Calculated properties

rutile TiO2 (P42/mnm), Pt on Ti's site, charge +1, spin 1/2, about C1 symmetry, nucleus: O with 1 Pt at 1.97 Å and 2 Ti at 1.97 to 1.99 Å, 3.87 Å from the atom with the most spin by DFT-HSE06 -> net p-electron spin within the atom's projector augmented-wave sphere 0.059 electrons
gallium nitride, lithium–hydrogen defect pair (Li_{Ga}–H_{i}), charge +1, spin 1, about Cs symmetry, nucleus: N with 3 Ga at 1.95 to 1.99 Å and 1 Li at 2.05 Å, with the most spin, mean of 2 alike by DFT-HSE06 -> net p-electron spin within the atom's projector augmented-wave sphere 0.495 electrons
tetragonal SrTiO3 (I4/mcm), Ni on Ti's site, charge -1, spin 1/2, about C1 symmetry, nucleus: O with 1 Ni at 1.91 Å, 1 Ti at 1.99 Å and 4 Sr at 2.62 to 2.80 Å, 1.91 Å from the atom with the most spin by DFT-HSE06 (remark: some of the distortion may be the host's own) -> net p-electron spin within the atom's projector augmented-wave sphere -0.028 electrons
alpha-quartz GeO2 (P3121), Al on Ge's site next to Si on Ge's site, charge 0, spin 1/2, about C1 symmetry, nucleus: O with 1 Ge at 1.82 Å and 1 Al at 1.87 Å, with the most spin by DFT-HSE06 (remark: HSE06, which gave the structure, may spread the hole too far) -> net p-electron spin within the atom's projector augmented-wave sphere 0.651 electrons